Q: What does r2SCAN+SOC give for holes in Sr3CaHf4O12 (space group Pm)?
A: The Seebeck coefficient α for a doping density of 1e+18/cm³ at 900 K is 886 μV K⁻¹, the Seebeck coefficient α for a doping density of 1e+19/cm³ at 900 K is 687 μV K⁻¹, the Seebeck coefficient α for a doping density of 1e+20/cm³ at 900 K is 489 μV K⁻¹ and the Seebeck coefficient α for a doping density of 1e+21/cm³ at 900 K is 294 μV K⁻¹.